We ran HSE06 on r2SCAN geometries (VASP) on oxygen on a phosphorus site at a coherent twin boundary (CTB) on (111) in gallium(III) phosphide in F4̄3m (a rotation twin, charge +1) (remark: not checked against measurements; uncertain by about 0.005 eV from the potential step across the fault) and found that its dopant segregation energy at the site closest to the fault plane, taken from the side of the polar fault with the lower dopant energy, negative values meaning segregation is favored is -0.041 eV. When the reaction Sn-O + NH3 → Sn-NH2 + H-O of one molecule with one Sn-O bond in amorphous SnO₂ network (at one 2.06 Å bond picked as typical, with the attacked Sn bonded to 5 O, and the leaving O to 3 Sn at angles of 119° and 131° to the bond, with the molecule beside it, before it reacts) is calculated with r2SCAN+rVV10 (remark: a learned potential made the glass; other bonds change too), the separation between the Sn under attack and the departing O is 2.11 Å, the Sn···N separation of the attacked centre and the guest molecule's N is 2.18 Å, the distance between the attacking molecule's nitrogen and the transferring hydrogen is 1.02 Å and the separation between the departing oxygen and the hydrogen being transferred is 2.26 Å. When the aqueous oxidation of the Si-H bond of SiH(OH)2-H by peracetic acid (3 further explicit waters, etchant at 1 mol/L, multistep oxidation) is calculated with PBE0-D3(BJ)/SMD//B3LYP-D4 (remark: this method missed its lab check; the change with temperature is unreliable), the log₁₀(k_TST/s⁻¹) per bond (80 °C, [etchant] = 1 M) is -0.3. We ran HSE06 on r2SCAN geometries on a Ga atom (bonded to 4 O; 4.00 Å from the defect) at an O vacancy with one H 2.5 Å away (charge +1; as H on metal; the missing O was bonded to 3 Ga; the metals nearest to the vacant site are Ga at 1.8 Å, Ga at 2.2 Å, Ga at 2.3 Å, Zn at 2.8 Å and Ga at 3.1 Å) in non-crystalline In–Ga–Zn oxide with [In]:[Ga]:[Zn] = 1:4:1 (remark: such values missed their lab check; a learned potential made the glass) and found that its nuclear quadrupole coupling constant C_Q of ⁷¹Ga is 16.3 MHz. When a nearest-neighbor S_N–Mg_Al pair in wurtzite aluminium nitride in P6₃mc (charge +1, spin 1/2, about Cs symmetry, nucleus: Al with 4 N at 1.86 to 1.96 Å, 1.96 Å from the atom with the most spin) is calculated with HSE06 (remark: the isotropic part lacks core polarization), the smallest-magnitude principal component of A(²⁷Al) is -20.8 MHz, the principal ²⁷Al hyperfine coupling of second-largest magnitude is -28.5 MHz and the largest-magnitude principal value of the ²⁷Al hyperfine tensor is -28.7 MHz. We ran r2SCAN+rVV10 on a vacuum-separated HfO₂ (211) slab containing 5 cation planes and constructed from the antipolar orthorhombic structure (space group Pbca) (indexed on a 10.0 × 5.2 × 5.0 Å cell, at +3% biaxial strain, bare) (remark: not checked against measurements; it may have no barrier to the lower form; only metastable) and found that its surface energy per unit area (mean of both faces, relative to the equally strained crystal) is 1.73 J/m^2, its energy relative to the unstrained bulk monoclinic (P21/c) phase is 611.2 meV per cation, its energy relative to the most stable structure found for this film is 43 meV per cation and its absolute vacuum-level difference between the two surfaces is 0.70 eV. When vanadium (V, which isn't a vacancy) on Si's site in β-Si3N4 in P63/m (charge 0, spin 1/2, about Cs symmetry, nucleus: Si with 4 N at 1.71 to 1.74 Å, 2.96 Å from the atom with the most spin, mean of 2 alike) is calculated with PBEsol on HSE06 geometries, the local spin population from Voronoi analysis is 0.007 electrons. We ran PBEsol on a single W adatom on Rh(111) under 1.5% of biaxial compression (remark: the same calculation in r2SCAN+rVV10 missed its lab check on metal adatoms) and found that its E_ad, free-atom reference (negative for exothermic adsorption) is -7.080 eV. When gaseous Ti(OMe)4(OMe2) (name: (dimethyl ether)tetramethoxotitanium) is calculated with ωB97X-D3(BJ), the minimum Ti–O distance between central atom and ligand is 1.801 Å, the longest center-to-ligand Ti–O distance is 2.361 Å, the smallest angle between two Ti–O bonds at the same Ti atom is 80 deg and the maximum O–Ti–O valence angle is 179 deg. When the etch step (*Ge)(*GeF)2GeF + F(g) → (*GeF)2GeF2 + *Ge• (F• breaking the Ge-Ge back bond) on Ge(110), with one F on each top Ge atom (1.36 nm² cell) is calculated with r2SCAN+rVV10, the ZPE correction to the reaction energy (separated reactants → product) is 0.04 eV. When gaseous Al(C5Me5) (name: (pentamethylcyclopentadienyl)aluminium) is calculated with G0W0@ωB97X-D3(BJ)//ωB97X-D3(BJ) (remark: not checked against measurements), the binding energy of occupied level 2 counted down from the HOMO, degenerate levels counted once is 8.3 eV, the binding energy of occupied level 3 counted down from the HOMO, degenerate levels counted once is 11.8 eV, the binding energy of occupied level 4 counted down from the HOMO, degenerate levels counted once is 12.7 eV, the binding energy of occupied level 5 counted down from the HOMO, degenerate levels counted once is 12.7 eV, the binding energy of occupied level 6 counted down from the HOMO, degenerate levels counted once is 13.4 eV and the binding energy of occupied level 7 counted down from the HOMO, degenerate levels counted once is 14.0 eV. We ran HSE06 on a silicon vacancy (V_Si) in the vicinity of the Si(001)-HfO₂ interface (8.5 Å into the Si from interface 2, the lower (001) face of Si against HfO2, at a site bonded to 4 Si) (remark: one site in one model; this method missed its lab check) and found that its A_iso(29Si) of the atom with the highest spin population, q = -1 is -342.4 MHz. We ran HSE06 on the point defect Pt_Ti in rutile titania (charge -1, spin 1/2, about D2h symmetry, nucleus: Ti with 6 O at 1.91 to 2.01 Å, 2.95 Å from the atom with the most spin, mean of 2 alike) (remark: not checked against measurements) and found that its ⁴⁷Ti QCC is 18.6 MHz and its nuclear quadrupole coupling asymmetry η is 0.76. We ran harmonic transition-state theory on rev-vdW-DF2 on *SiH₂I₂ → *SiH₂I + *I on the Si/Ti-terminated Ti₅Si₃(0001) facet (remark: this method missed its lab check on barriers; the program warned about an electronic state; it probably has a faster way to split) and found that its log10 of the reverse reaction rate per site in s⁻¹ at unit coverages and 300 °C is -5.4 and its log10 of the fraction of gas-phase collisions with the surface that lead to reaction at 300 °C is 0.0. When a free-standing (-111) film of 6 cation layers cut from monoclinic (P21/c) ZrO2 (with 2 H2O taken up on each face, doped with 1 Al for Zr and 1 interstitial H per 44 Å² cell, dopants in the middle layers) is calculated with r2SCAN+rVV10 (remark: not checked against measurements), the mean change on doping in the bond vectors of cation layer 1, counted from the surface, mean of both faces is 0.04 Å, the mean change on doping in the bond vectors of cation layer 2, counted from the surface, mean of both faces is 0.06 Å and the mean change on doping in the bond vectors of cation layer 3, counted from the surface, mean of both faces is 0.17 Å. We ran r²SCAN on Au on Si's site with added H near the interface of SiO2 on Si0.75Ge0.25(001) strained to Si (3.6 Å into the Si0.75Ge0.25 from interface 1) (remark: one site in one model; not checked against measurements) and found that its detachment energy of hydrogen as a free atom, with the charge state staying at +1 is 2.12 eV, its detachment energy of hydrogen as a free atom, with the charge state staying at 0 is 2.15 eV, its detachment energy of hydrogen as a free atom, with the charge state staying at -1 is 2.00 eV, its detachment energy of hydrogen as a free atom, with the charge state staying at -2 is 2.24 eV, its H binding energy E_b (free-atom reference, E_F at the Si₀.₇₅Ge₀.₂₅ VBM, positive = bound) is 2.15 eV and its binding energy with respect to free atomic hydrogen for a mid-gap Fermi level in Si₀.₇₅Ge₀.₂₅ (positive means favourable) is 2.00 eV. When a single Au atom adsorbed at the B step edge (triangular microfacet) of Re(0001) is calculated with transition-state theory on r2SCAN+rVV10 (remark: this method missed its lab check on barriers; only a scale, as the barrier is under 3 kT), the per-path rate constant for interlayer hopping down the step at 100 °C is 4.4e+10 s⁻¹, the per-path rate constant for interlayer hopping down the step at 250 °C is 9.6e+10 s⁻¹ and the per-path rate constant for interlayer hopping down the step at 400 °C is 1.5e+11 s⁻¹. We ran PBEsol on rescaled r2SCAN geometries on B bound to the Al vacancy in purple gold in Fm3̄m (B next to 7 Al and 1 Au, one Au atom moved from its own site to a site of Al, including the vacancy's formation, B taken from B2H6 with release of H2, removed Al referred to the pure element) (remark: not checked against measurements) and found that its solution energy without ZPE correction is 2.40 eV and its ΔE_sol (with r2SCAN ZPE correction) is 2.03 eV. When an In atom (with a share of the trapped electrons; neighbours O at 2.11, 2.14, 2.23 and 2.51 Å; nearest metal Zn at 2.83 Å; 1.56 Å from the defect) at an O vacancy with one H 3.3 Å away (charge -1; as H on metal; the missing O was bonded to 2 In and 2 Zn; the metals nearest to the vacant site are In at 1.6 Å, Zn at 1.8 Å, Zn at 2.0 Å, Zn at 2.3 Å and Zn at 3.6 Å) in amorphous In-Ga-Zn oxide (In:Ga:Zn = 5:1:6) is calculated with r²SCAN (remark: a learned potential made the glass; it may ionize in a larger cell; metals trap two of the electrons, and in HSE06 such forms are almost never as stable as charge +1), the increase in s-electron count within the atomic sphere relative to the same atom without the defect is 0.13. We ran r2SCAN-D4/SMD//B3LYP-D4 on Cd(OH)(H₂O)₂–SeH + H₃O⁺(aq) (Cd–Se acid hydrolysis, CdSe cluster model) (3 further explicit waters, etchant at 1 mol/L, hydrolysis) (remark: this method missed its lab check; includes the metal's uptake of water; the metal may hold too few waters) and found that its Gibbs free energy of the reactant complex relative to the separated reactants at 25 °C is -52.4 kJ mol⁻¹ and its Gibbs free energy of the product complex relative to the separated reactants at 25 °C is -10.7 kJ mol⁻¹. When an O atom (bonded to 2 Ga and 1 Zn; 3.73 Å from the defect) at an O vacancy with one H 3.9 Å away (charge -1; as H on metal; the missing O was bonded to 1 Ga and 3 Zn; the metals nearest to the vacant site are Ga at 1.6 Å, Zn at 1.6 Å, Ga at 2.0 Å, Ga at 3.2 Å and Ga at 3.3 Å) in amorphous In-Ga-Zn oxide (In:Ga:Zn = 1:3:2) is calculated with LAK on r2SCAN geometries (remark: such values missed their lab check; a learned potential made the glass; it may ionize in a larger cell; metals trap two of the electrons, and in HSE06 such forms are almost never as stable as charge +1), the nuclear quadrupole coupling constant C_Q of ¹⁷O is 4.87 MHz. When a nearest-neighbor Mg_Si–C_Si pair in 4H-carborundum in P6₃mc (4H polytype, charge 0, spin 1, on the hexagonal site of Si and the quasi-cubic site of Si, about C1 symmetry, nucleus: C with 3 Si at 1.85 to 1.86 Å, with the most spin) is calculated with DD-PBE0 on HSE06 geometries (remark: the ground state is unsure), the ¹³C isotropic hyperfine parameter a_iso is 42.7 MHz, the ¹³C anisotropic hyperfine parameter b (A∥ = a + 2b) is 29.3 MHz and the local spin population from Voronoi analysis is 0.709 electrons. When an O vacancy with added 2 H near the interface of SiO2 on the polar faces of 4H-SiC (5.0 Å into the amorphous SiO2 from interface 1, the Si face, (0001), of 4H-SiC against SiO2) is calculated with r²SCAN (remark: one site in one model; shallow levels aren't counted), the energetically favoured defect charge q throughout the energy gap of 4H-SiC is 0.00 e. We ran harmonic transition-state theory on RPBE//rev-vdW-DF2 on the reaction HCl* → Cl* + H* on Si-terminated TaSi₂(101̄2) precovered with 9.2 Cl per nm² (1.53 nm² cell) (remark: the surface itself rearranges; the layer has a lower arrangement that the search missed; the layer rearranges into a higher form than its reference, and a lower one may exist; may include a further rebuilding of the surface; the layer is metastable) and found that its log10 of the forward rate constant in s⁻¹ at 200 °C is -9.0, its log10 of the forward rate constant in s⁻¹ at 300 °C is -5.5 and its log10 of the forward rate constant in s⁻¹ at 400 °C is -3.0. We ran r²SCAN on PtSi in Pnma (MnP-type structure, axes b < a < c, in shear on (010) along [100], other stresses relaxed) (remark: in r2SCAN the structure is unstable, or nearly so, even before it's strained; the structure may change to another form before the highest stress) and found that its bond distance r_Pt–Si (bond with the largest elongation, shear strain 30.6%) is 3.544 Å, its bond distance r_Pt–Si (bond with the largest elongation, shear strain 31.5%) is 3.575 Å, its bond distance r_Pt–Si (bond with the largest elongation, shear strain 35%) is 3.687 Å, its bond distance r_Pt–Si (bond with the largest elongation, shear strain 38.5%) is 3.787 Å and its bond distance r_Pt–Si (bond with the largest elongation, shear strain 42%) is 3.878 Å. When vacant O site in amorphous In–Zn oxide (In:Zn = 1:2) (mean over 10 sites with 2 In + 2 Zn around the O site, Fermi level at the conduction band minimum, against ½O2) is calculated with HSE06 (remark: a learned potential made the glass; not checked against measurements), the ΔE_f (charge +2) is 2.45 eV. We ran r2SCAN on r2SCAN+rVV10 geometries on a surface O atom (bonded to 3 Zr, and to Zr of the adsorbate; 0.8 Å below the adsorbate-free surface's top heavy atom) beside intact adsorbed ZrCp(NMe2)3 on ZrO₂(1̄11) (monoclinic, hydroxylated, bridging OH at 4.5 nm⁻²) (coverage 0.75 per nm²) (remark: partly dissociated, with a bond stretched by over 18%; a bond of the surface opens) and found that its Q_Bader of O (ground state) is -1.36 e and its q_Bader(O) with the core hole (hole charge included) is -0.84 e. When GaSb in F-43m (under a constant hydrostatic pressure of 4 GPa, in shear on (111) along [11-2], other stresses relaxed, stress and strain counted from the hydrostatic state) is calculated with r²SCAN, the bond distance r_Ga–Sb (bond with the largest elongation, shear strain 17.5%) is 2.631 Å, the bond distance r_Ga–Sb (bond with the largest elongation, shear strain 21%) is 2.636 Å, the bond distance r_Ga–Sb (bond with the largest elongation, shear strain 24.5%) is 2.640 Å, the bond distance r_Ga–Sb (bond with the largest elongation, shear strain 26.3%) is 2.643 Å, the bond distance r_Ga–Sb (bond with the largest elongation, shear strain 28%) is 2.646 Å and the bond distance r_Ga–Sb (bond with the largest elongation, shear strain 29.8%) is 2.648 Å. We ran CCSD(T)//ωB97X-D3(BJ) on MoOCl₄(g) + CH₃C(O)OH(g) → MoO(CH₃C(O)O)Cl₃(g) + HCl(g) (remark: the same calculation in ωB97M-V missed its lab check on transition metals' reaction enthalpies) and found that its molar reaction enthalpy Δ_rH at T = 298 K is -17.3 kJ mol⁻¹. When the band of the Si-H stretch of SiH bonded to two Ge and Si (one mode per cell) at the reacting site before the step H* + H* → H2(g) (at neighbouring atoms of two dimers in one row (Si-H and Si-H)) on otherwise clean Si0.25Ge0.75(001)-2×1 (2.5 nm² cell) is calculated with PBEsol (remark: not checked against measurements; rough, from few k-points), the I_IR per cell (in-plane, x + y) is 8.4 km/mol. When the gas-phase protolysis MoCp2Cl2 + N2H4 → Mo(NH2NH)CpCl2 + CpH is calculated with ωB97X-D3(BJ), the length of the reacting Mo–C bond in the first reactant is 2.22 Å, the Mayer bond order (MBO) of the reactive Mo–C bond in the first reactant is 2.61, the q(Mo) (Hirshfeld, reactant 1) is 0.50 e, the d(H–N) of the reacting bond in the second reactant is 1.02 Å and the Mayer bond order of the second reactant's reacting hydrogen–nitrogen bond is 0.99. When the reaction 1/2 H2(g) → H(surface) on ruthenium (101̄0) surface, bare before adsorption, with 1.1 × 10¹⁴ H atoms/cm² adsorbed (0.92 nm² cell) is calculated with r2SCAN+rVV10 (remark: this method missed its lab check; r2SCAN+rVV10's magnetism here may be an artefact), the coverage-averaged reaction energy, 0 → this coverage is -0.63 eV.